Simulation summary

Crystal, Space group, Theory, Remark, Alloy formation enthalpy from the P-3m1 parent compounds NbS2 and WS2 [meV per atom]
NbW3S8, C2/m, r2SCAN+D3(BJ), doubtful: the cell and its end members may not have kept one structure, -3.521
NbWS4, P2/m, HSE06+D3(BJ), doubtful: the cell and its end members may not have kept one structure, 0.565